When B2Cr2O5 in Cmmm, #65 is calculated with r2SCAN+U, the density is 1.98 g/cm³.

We ran DFT (r2SCAN) on NiCu6Sn2 in P3m1 and found that its density is 9.28 g/cm³, its energy above competing phases is 78 meV/atom, its cohesive energy is 3.81 eV/atom and its states at Fermi level is 0.26 per eV per atom.

We ran DFT (r2SCAN) on AuNa2O2Rb in Pnnm, #58 and found that its density is 5.31 g/cm³, its energy above competing phases is -19 meV/atom and its cohesive energy is 3.19 eV/atom.

When CoCrO5P in C2/c, #15 is calculated with DFT (r2SCAN), the density is 4.30 g/cm³ and the cohesive energy is 5.37 eV/atom.

When CrMn3O4 in P-42m, #111 is calculated with r2SCAN+U, the density is 4.63 g/cm³ and the energy above competing phases is 189 meV/atom.

We ran DFT (r2SCAN) on Fe3V in Immm, #71 and found that its density is 7.54 g/cm³, its energy above competing phases is -9 meV/atom, its cohesive energy is 4.78 eV/atom and its states at Fermi level is 0.39 per eV per atom.

We ran DFT-PBE on CuRbSe in P6_3/mmc, #194 and found that its density is 4.67 g/cm³, its energy above competing phases is -5 meV/atom and its cohesive energy is 2.96 eV/atom.

When FeSn3 in Cmce, #64 is calculated with DFT-PBE, the density is 7.77 g/cm³, the energy above competing phases is 53 meV/atom, the cohesive energy is 3.55 eV/atom and the states at Fermi level is 0.63 per eV per atom.

We ran DFT (r2SCAN) on LiPrPtSn in F-43m and found that its density is 8.60 g/cm³, its energy above competing phases is 316 meV/atom and its states at Fermi level is 0.56 per eV per atom.

We ran DFT-PBE on Cs3TaS4 in I-43m and found that its density is 3.77 g/cm³, its energy above competing phases is 58 meV/atom and its cohesive energy is 4.09 eV/atom.

We ran DFT (r2SCAN) on BPt6Rh3 in P31m, #157 and found that its density is 17.37 g/cm³, its energy above competing phases is 46 meV/atom, its cohesive energy is 5.73 eV/atom and its states at Fermi level is 1.06 per eV per atom.

We ran DFT (r2SCAN) on Al2F2K2O3 in C2/m, #12 and found that its density is 2.60 g/cm³, its energy above competing phases is 23 meV/atom and its cohesive energy is 5.25 eV/atom.

When As3Cd4Li in Cm, #8 is calculated with DFT (r2SCAN), the density is 5.90 g/cm³, the cohesive energy is 2.11 eV/atom and the states at Fermi level is 0.004 per eV per atom.

We ran DFT (r2SCAN) on CLuNZr in P4/mmm, #123 and found that its density is 9.24 g/cm³, its energy above competing phases is 51 meV/atom, its cohesive energy is 7.09 eV/atom and its states at Fermi level is 0.07 per eV per atom.

We ran r2SCAN+rVV10 on Gd2BrCl3 in P-3m1 and found that its density is 5.16 g/cm³, its energy above competing phases is -7 meV/atom and its cohesive energy is 4.64 eV/atom.

When VO (vanadium(II) oxide) in C2/m, #12 is calculated with r2SCAN+U, the density is 5.56 g/cm³ and the energy above competing phases is 30 meV/atom. In the lab, VO (rock-salt, Fm-3m) shows a density of 5.758 g/cm³ (287 K).